DFT results

We ran rev-vdW-DF2 on one H2 molecule on free-standing pristine monolayer 1H-TaS2 (in its physisorption well) (remark: the molecule can also react with the sheet) and found that its distance of its centre of mass from the sheet's mid-plane is 4.60 Å, its acute angle between the molecule's axis and the sheet's normal is 66 degrees, its Bader charge of the molecule is 0.00 e, its shortest distance from the molecule's H to the sheet's S is 3.27 Å, its H-H bond length in the molecule is 0.753 Å and its largest displacement of an atom of the sheet is 0.01 Å.